Simulation summary

Formula & Symmetry & Case & Theory & Remark & Result \\
\hline
NiPtTeO6 & P312 & temperature: 300, mass of: Ni, mass: 24.3 & Boltzmann equation in PET-OMat, on a structure that the potential relaxed and DFT didn't, with Ni's mass set to 24.3 & - & average lattice thermal conductivity at room temperature from the Boltzmann transport equation (machine-learned potential, mass of one element changed) 13.27 W/(m·K); phonon thermal conductivity κ$_{ph}$ in the best heat-conducting direction at room temperature with the mass of one atomic species altered (Boltzmann transport, machine learning interatomic potential) 16.86 W/(m·K); Boltzmann-transport lattice thermal conductivity κ$_{l}$ along the poorest-conducting direction at room temperature from a machine-learned force field after mass substitution on one element 6.09 W/(m·K); κ$_{L}$,max/κ$_{L}$,min at room temperature with the mass of one element altered (MLIP, BTE) 2.77; isotopically pure κ$_{lat}$ at room temperature (orientational average, phonon BTE, machine-learned force field, mass substitution on one element) 13.53 W/(m·K); phonon ⟨Γ/ω⟩ at room temperature (MLIP, BTE, modified mass for one element) 1.29 % \\
PtCuO$_{2}$ & Pmna, orthorhombic & temperature: 300, mass of: Pt, mass: 106.4 & Boltzmann equation in PET-MAD, on a structure that the potential relaxed and DFT didn't, with Pt's mass set to 106.4 & - & average lattice thermal conductivity at room temperature from the Boltzmann transport equation (machine-learned potential, mass of one element changed) 26.06 W/(m·K); phonon thermal conductivity κ$_{ph}$ in the best heat-conducting direction at room temperature with the mass of one atomic species altered (Boltzmann transport, machine learning interatomic potential) 30.47 W/(m·K); Boltzmann-transport lattice thermal conductivity κ$_{l}$ along the poorest-conducting direction at room temperature from a machine-learned force field after mass substitution on one element 21.88 W/(m·K); κ$_{L}$,max/κ$_{L}$,min at room temperature with the mass of one element altered (MLIP, BTE) 1.39; isotopically pure κ$_{lat}$ at room temperature (orientational average, phonon BTE, machine-learned force field, mass substitution on one element) 26.48 W/(m·K); phonon ⟨Γ/ω⟩ at room temperature (MLIP, BTE, modified mass for one element) 1.05 % \\
MgNa$_{6}$Br$_{8}$ & Fm$\bar{3}$m, cubic & temperature: 300, mass of: Na, mass: 80.0 & Boltzmann equation in PET-MAD, on a structure that the potential relaxed and DFT didn't, with Na's mass set to 80 & - & average lattice thermal conductivity at room temperature from the Boltzmann transport equation (machine-learned potential, mass of one element changed) 0.75 W/(m·K); phonon thermal conductivity κ$_{ph}$ in the best heat-conducting direction at room temperature with the mass of one atomic species altered (Boltzmann transport, machine learning interatomic potential) 0.75 W/(m·K); Boltzmann-transport lattice thermal conductivity κ$_{l}$ along the poorest-conducting direction at room temperature from a machine-learned force field after mass substitution on one element 0.75 W/(m·K); κ$_{L}$,max/κ$_{L}$,min at room temperature with the mass of one element altered (MLIP, BTE) 1.00; isotopically pure κ$_{lat}$ at room temperature (orientational average, phonon BTE, machine-learned force field, mass substitution on one element) 0.75 W/(m·K); phonon ⟨Γ/ω⟩ at room temperature (MLIP, BTE, modified mass for one element) 5.17 % \\
Rb2Si4O9 & P-1 & temperature: 300, mass of: Rb, mass: 223.0 & Boltzmann equation in PET-MAD, on a structure that the potential relaxed and DFT didn't, with Rb's mass set to 223 & - & average lattice thermal conductivity at room temperature from the Boltzmann transport equation (machine-learned potential, mass of one element changed) 0.99 W/(m·K); phonon thermal conductivity κ$_{ph}$ in the best heat-conducting direction at room temperature with the mass of one atomic species altered (Boltzmann transport, machine learning interatomic potential) 1.36 W/(m·K); Boltzmann-transport lattice thermal conductivity κ$_{l}$ along the poorest-conducting direction at room temperature from a machine-learned force field after mass substitution on one element 0.33 W/(m·K); κ$_{L}$,max/κ$_{L}$,min at room temperature with the mass of one element altered (MLIP, BTE) 4.06; isotopically pure κ$_{lat}$ at room temperature (orientational average, phonon BTE, machine-learned force field, mass substitution on one element) 0.99 W/(m·K); phonon ⟨Γ/ω⟩ at room temperature (MLIP, BTE, modified mass for one element) 3.72 % \\
CuGdO$_{2}$ & R$\bar{3}$m, rhombohedral & temperature: 300, mass of: Cu, mass: 197.0 & Boltzmann equation in PET-OMat, on a structure that the potential relaxed and DFT didn't, with Cu's mass set to 197 & without scattering by spins & average lattice thermal conductivity at room temperature from the Boltzmann transport equation (machine-learned potential, mass of one element changed) 11.19 W/(m·K); phonon thermal conductivity κ$_{ph}$ in the best heat-conducting direction at room temperature with the mass of one atomic species altered (Boltzmann transport, machine learning interatomic potential) 14.51 W/(m·K); Boltzmann-transport lattice thermal conductivity κ$_{l}$ along the poorest-conducting direction at room temperature from a machine-learned force field after mass substitution on one element 9.53 W/(m·K); κ$_{L}$,max/κ$_{L}$,min at room temperature with the mass of one element altered (MLIP, BTE) 1.52; isotopically pure κ$_{lat}$ at room temperature (orientational average, phonon BTE, machine-learned force field, mass substitution on one element) 11.51 W/(m·K); phonon BTE thermal conductivity in the a direction at room temperature from an ML potential with a modified mass for one atomic species 9.53 W/(m·K) \\
VMgO$_{2}$ & P4/mmm, tetragonal & temperature: 300, mass of: V, mass: 24.3 & Boltzmann equation in PET-OMat, on a structure that the potential relaxed and DFT didn't, with V's mass set to 24.3 & - & average lattice thermal conductivity at room temperature from the Boltzmann transport equation (machine-learned potential, mass of one element changed) 30.01 W/(m·K); phonon thermal conductivity κ$_{ph}$ in the best heat-conducting direction at room temperature with the mass of one atomic species altered (Boltzmann transport, machine learning interatomic potential) 31.91 W/(m·K); Boltzmann-transport lattice thermal conductivity κ$_{l}$ along the poorest-conducting direction at room temperature from a machine-learned force field after mass substitution on one element 26.20 W/(m·K); κ$_{L}$,max/κ$_{L}$,min at room temperature with the mass of one element altered (MLIP, BTE) 1.22; isotopically pure κ$_{lat}$ at room temperature (orientational average, phonon BTE, machine-learned force field, mass substitution on one element) 31.35 W/(m·K); phonon ⟨Γ/ω⟩ at room temperature (MLIP, BTE, modified mass for one element) 1.04 % \\
NbMg$_{2}$O$_{2}$F$_{3}$ & Pmn2$_{1}$, orthorhombic & temperature: 300, mass of: Nb, mass: 24.3 & Boltzmann equation in PET-MAD, on a structure that the potential relaxed and DFT didn't, with Nb's mass set to 24.3 & - & average lattice thermal conductivity at room temperature from the Boltzmann transport equation (machine-learned potential, mass of one element changed) 11.72 W/(m·K); phonon thermal conductivity κ$_{ph}$ in the best heat-conducting direction at room temperature with the mass of one atomic species altered (Boltzmann transport, machine learning interatomic potential) 18.82 W/(m·K); Boltzmann-transport lattice thermal conductivity κ$_{l}$ along the poorest-conducting direction at room temperature from a machine-learned force field after mass substitution on one element 5.01 W/(m·K); κ$_{L}$,max/κ$_{L}$,min at room temperature with the mass of one element altered (MLIP, BTE) 3.76; isotopically pure κ$_{lat}$ at room temperature (orientational average, phonon BTE, machine-learned force field, mass substitution on one element) 11.86 W/(m·K); phonon ⟨Γ/ω⟩ at room temperature (MLIP, BTE, modified mass for one element) 1.02 % \\
tetragonal Ga2HgGeAs4 & I-42m & temperature: 300, grain: 50, mass of: Ge, mass: 28.1 & Boltzmann equation in PET-MAD, on a structure that the potential relaxed and DFT didn't, with Ge's mass set to 28.1 & - & average lattice thermal conductivity at room temperature from the Boltzmann transport equation (machine-learned potential, mass of one element changed) 7.87 W/(m·K); phonon thermal conductivity κ$_{ph}$ in the best heat-conducting direction at room temperature with the mass of one atomic species altered (Boltzmann transport, machine learning interatomic potential) 8.41 W/(m·K); Boltzmann-transport lattice thermal conductivity κ$_{l}$ along the poorest-conducting direction at room temperature from a machine-learned force field after mass substitution on one element 6.79 W/(m·K); κ$_{L}$,max/κ$_{L}$,min at room temperature with the mass of one element altered (MLIP, BTE) 1.24; isotopically pure κ$_{lat}$ at room temperature (orientational average, phonon BTE, machine-learned force field, mass substitution on one element) 7.95 W/(m·K); phonon ⟨Γ/ω⟩ at room temperature (MLIP, BTE, modified mass for one element) 0.93 % \\